SevenNet-0+D3(BJ) (machine-learned potential) run on cubic Be₃ZnTe₄ (space group P-43m) finished: energy of mixing ΔE_mix (reference states: ZnTe and BeTe, both in space group F-43m) = 20.73 meV atom⁻¹